First-principles data

Calculations on the CH3C(CH2)CH3/Mo(111) adsorption system with detailed balance with unit sticking on rev-vdW-DF2 (remark: this method missed its lab check on binding energies) yield a log10 of the desorption rate constant in s⁻¹ (200 °C) of 2.6, a log10 of the desorption rate constant in s⁻¹ (300 °C) of 5.2 and a log10 of the desorption rate constant in s⁻¹ (400 °C) of 7.0.